DFT results

With PBEsol, we obtain for AuCu2SbS4 (I-42m) ([001] axis strained uniaxially by -2%) (remark: without LO-TO splitting) a highest zone-center phonon frequency of 309 cm-1.
With PET-OMat-S (machine-learned potential), we obtain for Ni2In (Fd-3m) (with the lattice vectors of Cu2In) (remark: without LO-TO splitting) a highest zone-center phonon frequency of 265 cm-1.
Calculations on SrPbHf2O6 (Imm2) with PBEsol (remark: without LO-TO splitting) yield a highest zone-center phonon frequency of 797 cm-1.
Calculations on BeCd2ZnS4 (R3m) (-2.4% uniaxial strain along [11-20]) with r²SCAN (remark: without LO-TO splitting) yield a highest zone-center phonon frequency of 610 cm-1.
Calculations on enargite-type Cu3PS4 with PBEsol (remark: without LO-TO splitting) yield a highest zone-center phonon frequency of 491 cm-1. Experiment gives it a highest zone-centre phonon of 539 cm⁻¹ (298 K, A' mode, IR and Raman).
With MACE-MPA-0 (machine-learned potential), we obtain for SrPtCuZn (R3m) (remark: without LO-TO splitting) a highest zone-center phonon frequency of 198 cm-1.
With PBEsol, we obtain for Ba4Mg2Sb3As (Cm) (remark: without LO-TO splitting) a highest zone-center phonon frequency of 240 cm-1.
With r²SCAN, we obtain for Cu2B2S3Se (C2) ((001) in-plane biaxial strain of +2%) (remark: without LO-TO splitting) a highest zone-center phonon frequency of 618 cm-1.
Calculations on Y2ZrScP2 (Immm) (+1.6% biaxial strain in the (001) plane) with HSE06 (remark: without LO-TO splitting) yield a highest zone-center phonon frequency of 265 cm-1.
With LDA, we obtain for MgCdZn2S4 (P-42m) ((001) in-plane biaxial strain of +1%) (remark: without LO-TO splitting) a highest zone-center phonon frequency of 368 cm-1.
With r²SCAN, we obtain for A15 Ti3Ir (Pm-3n) (+3.6% biaxial strain in the (001) plane) (remark: without LO-TO splitting) a highest zone-center phonon frequency of 341 cm-1.
With PBEsol, we obtain for MgHg3O4 (P-43m) (remark: without LO-TO splitting) a highest zone-center phonon frequency of 487 cm-1.